First-principles data

Formula  Functional  Remark  Result
Ba2ZrO4 (001) on a Sr2TiO4 (001) substrate  r²SCAN+rVV10  -  work of separation 0.699 J/m²; shortest distance across 2.56 Å; interface dipole -0.162 eV
Pnma NiSi(111) on P21/m HfSe3(10-1), fit 2  r²SCAN+rVV10  this method failed a lab check: work of separation  work of separation 1.46 J/m²
hexagonal La (0001) on a Fe (110) substrate, lattice match 2  r²SCAN+rVV10  -  work of separation 3.12 J/m²; shortest distance across 2.66 Å; contact potential -1.67 eV
BaAg5 (0001) on a CuAl (001) substrate  r²SCAN+rVV10  -  work of separation 2.13 J/m²; shortest distance across 2.45 Å; contact potential -0.410 eV